Formula & Space group & System & Theory & Calculated VBM–CBM gap [eV] \\
\hline
BaLaAlS$_4$ (barium lanthanum aluminum sulfide) & P2$_1$/m & - & r2SCAN & 2.21 \\
BaSrZr$_2$O$_6$ (barium strontium zirconium oxide) & Imm2 & +2% [100] uniaxial strain & PBE0@PBE & 5.99 \\